Calculated properties

1. orthorhombic Ir1 Li1 Ni1 O4 in Imma: r2SCAN+U energy above hull (E_hull) 24 meV/atom, mass density 7.06 g/cm³, formation energy per atom including spin-orbit coupling -1.331 eV atom⁻¹